With HSE06, we obtain for KLi2Sb (Fm-3m) a computed band gap of 2.0 eV.
Calculations on BSCl (P-3m1) with r2SCAN+D4 yield a volume of 17 Å³/atom.
Calculations on Ca2TiO4 (Pba2) with r2SCAN yield a volume of 12 Å³/atom.
With r2SCAN+rVV10, we obtain for KNaBi2Ti2O8 (P2_1) a computed band gap of 2.9 eV.
Calculations on LaPb6Bi (Fm-3m) with r2SCAN yield a formation energy of -0.2 eV/atom.
With r2SCAN+rVV10, we obtain for Cs2CdSe2 (Ibam) a formation energy of -1.2 eV/atom.
Calculations on Bi3SbTe6 (R-3m) with r2SCAN+rVV10 yield a volume of 35 Å³/atom.
With r2SCAN, we obtain for CeBiHf6Si8O32 (Cm) (remark: the magnetic order is undecided) a net magnetic moment of 0.0 μB/atom.
With r2SCAN, we obtain for Zr3Al2N (P4_132) a shear modulus of 92 GPa and a Young's modulus of 228 GPa.
With r2SCAN+D4, we obtain for Bi2Se2S (R-3m) a volume of 28 Å³/atom.
Calculations on ordered Os2Ge0.5Si2.5 (P2_12_12) with r2SCAN yield a formation energy of -0.4 eV/atom.
With r2SCANh, we obtain for TlCu16B15S32 (P-4) a computed band gap of 2.4 eV.